* BaSrCa2Si2 (Pmn21): SevenNet-l3i5+D3(BJ) (machine-learned potential) G_Hill 17.97 GPa, Young's modulus (Voigt–Reuss–Hill average) 46.13 GPa, VRH Poisson's ratio 0.283, longitudinal wave speed cL in a polycrystal 4.258 km s⁻¹, vt (polycrystal) 2.341 km s⁻¹, Debye characteristic temperature from elastic data 248.7 K
* rhombohedral rubidium hexafluoroiridate(V) (R-3m): SevenNet-0 (machine-learned potential) G_Hill 3.30 GPa, Young's modulus (Voigt–Reuss–Hill average) 9.22 GPa, c11 21.96 GPa, c12 12.34 GPa, c13 8.44 GPa, c33 29.28 GPa
* rhombohedral FrKCl2 (R-3m): PET-MAD-S 1.6 (machine-learned potential) G_Hill 7.15 GPa, Young's modulus (Voigt–Reuss–Hill average) 18.47 GPa, c11 23.35 GPa, c12 8.34 GPa, c13 11.44 GPa, c33 24.94 GPa
* Sr4S3Se (Pm-3m): PET-MAD-S 1.6+D3(BJ) (machine-learned potential) G_Hill 35.20 GPa, Young's modulus (Voigt–Reuss–Hill average) 86.23 GPa, c11 121.9 GPa, c12 17.43 GPa, c44 26.90 GPa, VRH Poisson's ratio 0.225
* trigonal BaCa2Bi2 (P-3m1): PET-MAD-S 1.6+D3(BJ) (machine-learned potential) G_Hill 18.15 GPa, Young's modulus (Voigt–Reuss–Hill average) 44.67 GPa, c11 51.28 GPa, c12 19.37 GPa, c13 17.40 GPa, c33 40.08 GPa
* trigonal Al3As3Si3Se2S (P31m): PET-OMat-S+D3(BJ) (machine-learned potential) G_Hill 21.98 GPa, Young's modulus (Voigt–Reuss–Hill average) 53.62 GPa, max. Γ phonon freq. (computed cell) 497.8 1/cm, mixing energy relative to AlAsSiS and AlAsSiSe in the P3m1 structure -1.813 meV/atom, VRH Poisson's ratio 0.220
* cubic KBaTa2O6 (Fm-3m): PET-OMat-S (machine-learned potential) G_Hill 102.3 GPa, Young's modulus (Voigt–Reuss–Hill average) 258.5 GPa, c11 366.8 GPa, c12 90.44 GPa, c44 83.47 GPa, VRH Poisson's ratio 0.264
* trigonal ordered Na0.5Li0.5BeSb (P-3m1): PET-OMAD-S (machine-learned potential) G_Hill 19.75 GPa, Young's modulus (Voigt–Reuss–Hill average) 50.25 GPa, c11 108.2 GPa, c12 22.32 GPa, c13 15.12 GPa, c33 42.82 GPa
* tetragonal HfZrN2O (I4mm): DFT-LDA G_Hill 39.15 GPa, Young's modulus (Voigt–Reuss–Hill average) 109.2 GPa, c11 208.3 GPa, c12 148.2 GPa, c13 141.2 GPa
* cubic Hf4PdPt3Ge4 (P-43m): PET-MAD-S 1.6 (machine-learned potential) G_Hill 55.71 GPa, Young's modulus (Voigt–Reuss–Hill average) 148.8 GPa, c11 198.7 GPa, c12 127.2 GPa, c44 75.05 GPa, VRH Poisson's ratio 0.336
* rhombohedral V2W3 (R-3m): MACE-MPA-0 (machine-learned potential) G_Hill 98.22 GPa, Young's modulus (Voigt–Reuss–Hill average) 266.0 GPa, c11 423.3 GPa, c12 233.7 GPa, c13 248.8 GPa, c33 424.4 GPa
* Ru3IrGa4 (Im-3m): PET-OMAD-S (machine-learned potential) G_Hill 90.11 GPa, Young's modulus (Voigt–Reuss–Hill average) 236.7 GPa, max. Γ phonon freq. (computed cell) 257.4 1/cm, mixing energy relative to IrGa and RuGa in the Pm-3m structure -33.98 meV/atom, VRH Poisson's ratio 0.313, longitudinal wave speed cL in a polycrystal 5.258 km s⁻¹